Task: estimate the AM05+U result for Pd<sub>2</sub>HfO<sub>6</sub> in P-31m, #162.
Answer: harmonic mean of the directional hole effective masses 1.442 mₑ

Task: estimate the PBEsol result for CaGa2B2O7 in R32 (remark: doubtful).
Answer: harmonic mean of the directional hole effective masses 6.854 mₑ

Task: estimate the PBEsol result for CaCsBrCl<sub>2</sub> in P4/mbm, #127.
Answer: harmonic mean of the directional hole effective masses 1.454 mₑ, Hill shear modulus 12.85 GPa, Young's modulus E in the Hill approximation 32.71 GPa, elastic modulus C<sub>11</sub> 39.30 GPa, elastic modulus C<sub>12</sub> 14.97 GPa and elastic modulus C<sub>13</sub> 14.17 GPa

Q: What does PBEsol give for AuCs<sub>2</sub>I in Cmcm, #63?
A: The harmonic mean of the directional hole effective masses is 0.523 mₑ, the Hill shear modulus is 5.36 GPa, the Young's modulus E in the Hill approximation is 13.49 GPa, the Poisson's ratio (Hill) is 0.258 and the speed of sound (longitudinal, polycrystalline) is 1.774 km s⁻¹.

Q: What does MVS give for TiCdN<sub>2</sub> in R-3m, #166?
A: The harmonic mean of the directional hole effective masses is 0.344 mₑ.

Q: What does LDA give for ordered Si<sub>0.75</sub>Ge<sub>0.25</sub>SSe in P1, #1 (remark: doubtful)?
A: The harmonic mean of the directional hole effective masses is 1.378 mₑ.

Q: What does MS-B86bl give for CdPbCaO<sub>2</sub>ICl in Cm, #8?
A: The harmonic mean of the directional hole effective masses is 1.341 mₑ and the ΔH<sub>mix</sub> relative to CaPbCdO<sub>2</sub>Cl<sub>2</sub> (Cm) and CaPbCdO<sub>2</sub>I<sub>2</sub> (Cm) is -3.796 meV/atom.

Q: What does r²SCAN give for SnPbMg2SeTe3 in Pm?
A: The harmonic mean of the directional hole effective masses is 0.587 mₑ.

Q: What does r²SCAN+D4 give for ordered In<sub>0.5</sub>Ga<sub>0.125</sub>Al<sub>0.375</sub>Sb in I-4m2, #119?
A: The harmonic mean of the directional hole effective masses is 0.093 mₑ.

Q: What does PBEsol give for BAl<sub>3</sub>P<sub>3</sub>Sb in Amm2, #38?
A: The harmonic mean of the directional hole effective masses is 0.293 mₑ, the Hill shear modulus is 50.26 GPa, the Young's modulus E in the Hill approximation is 126.4 GPa, the Poisson's ratio (Hill) is 0.258 and the Vickers hardness predicted by an empirical model is 7.589 GPa.

Task: estimate the LDA result for Sc<sub>2</sub>H<sub>2</sub>ClBr<sub>3</sub> in P3m1, #156.
Answer: harmonic mean of the directional hole effective masses 1.206 mₑ, Hill shear modulus 24.77 GPa, Young's modulus E in the Hill approximation 61.82 GPa, elastic modulus C<sub>11</sub> 139.2 GPa and elastic modulus C<sub>12</sub> 34.35 GPa

Task: estimate the HSE06 result for Ca<sub>4</sub>PCl<sub>5</sub> in C2/m, #12 (remark: doubtful).
Answer: harmonic mean of the directional hole effective masses 0.847 mₑ